compound; space group; system; functional; remark; result
C5HfTi4; I4/m, #87; -; r²SCAN; -; "cell parameter a 6.951 Å; cell length c 4.406 Å; crystallographic density Dx 6.708 g/cm^3; average nearest-neighbor distance 2.157 Å; min. internuclear distance 2.146 Å"
orthorhombic Cu2GeMnSe4; -; neutral vacant Ge site, 32-atom cell; r²SCAN; -; "total spin magnetic moment of the cell 16 μB; largest on-site spin moment 4.261 μB"
Pd2SnU2(100) surface; P4/mbm, #127; 7.4 Å film; r²SCAN; -; "N(E) within ~0.2 eV of EF 1.018 states/eV per atom; spin polarization near the Fermi level 51.84 %; largest on-site spin moment 2.842 μB"
Ca6InO8; Fm-3m; neutral Ca vacancy, 30-atom cell, from the pure elements; SevenNet-0 (machine-learned potential); -; defect formation energy 8.55 eV
MnPd3Al4; P4/mmm; (110) surface, 10.5 Å film; r²SCAN; -; "N(E) within ~0.2 eV of EF 0.423 states/eV per atom; spin polarization near the Fermi level -19.22 %; largest on-site spin moment 3.966 μB"
As2Ti6Zn(10-10) surface; P-62m, #189; 11.9 Å film; r²SCAN; -; surface energy per unit area 2.02 J/m^2
Ru4RhPt3; P4mm; (110) surface, 5.7 Å film; r²SCAN; -; workfunction 5.11 eV
CrSiTe3; R-3, #148; -; PET-OMat-S+D3(BJ) (machine-learned potential); -; mean atomic volume 25.9 Å³/atom
rock-salt HRu; -; -; r²SCAN; -; N(E) within ~0.4 eV of EF 0.586 states/eV per atom
AlAs2In2P; P3m1, #156; substitutional Ge impurity at the As site (site 3 of 4), 1 in 16; PBEsol+D3(BJ); doubtful: the moment doesn't fit the electron count, so bands are partly filled on this k-mesh; "total spin magnetic moment of the cell 0.556 μB; largest on-site spin moment 0.096 μB"
Ge3Hf5; P63/mcm, #193; substitutional Ru impurity at the Hf site (15-fold site), 1 in 20; GGA-PBEsol; -; energy of substitution 1.72 eV
RuWO5; Amm2; (110) surface, 5.4 Å film; HSE; -; calculated Eg (direct) 1.258 eV